First-principles data

Crystal & Space group & Case & Theory & Result \\
\hline
Pb4Ti2Sb2O13 & Imm2 & -0.75% biaxial strain in the (100) plane & GGA-PBE & unit-cell parameter a 7.465 Å; b lattice parameter 7.421 Å; cell length c 10.51 Å; crystal density 7.847 g/cm^3; average nearest-neighbour interatomic distance 2.059 Å; shortest bond length from Pb to its first coordination sphere 2.314 Å \\
WNi2Al & Fm-3m, No. 225 & at 16 GPa & GGA-PBEsol & unit-cell parameter a 5.733 Å; crystal density 11.57 g/cm^3; average nearest-neighbour interatomic distance 2.482 Å; shortest bond length from W to its first coordination sphere 2.482 Å; distance from W to its farthest first-shell neighbor 2.482 Å; relative volume change -5.864 % \\
MgZnO2 & P3m1 & - & GGA-PBEsol & unit-cell parameter a 3.263 Å; cell length c 15.40 Å; crystal density 4.269 g/cm^3; average nearest-neighbour interatomic distance 1.972 Å; shortest bond length from O to its first coordination sphere 1.961 Å; distance from O to its farthest first-shell neighbor 1.989 Å \\
AgInSn2 & C2/m, No. 12 & - & GGA-PBE & unit-cell parameter a 12.46 Å; b lattice parameter 3.262 Å; cell length c 5.529 Å; crystal density 7.498 g/cm^3; average nearest-neighbour interatomic distance 3.055 Å; conventional unit cell angle β 114.9 deg \\